First-principles data

[r2SCAN] Rh2AlPb (space group P63/mmc, hexagonal): ρ = 10.59 g/cm^3, energy relative to competing phases = 244 meV/atom, cohesive energy = 4.74 eV/atom, D(EF) = 0.41 per eV per atom